Formula, Space group, Theory, Energy of formation [eV/atom]
LaYGa2O6, #123, PBEsol, -2.6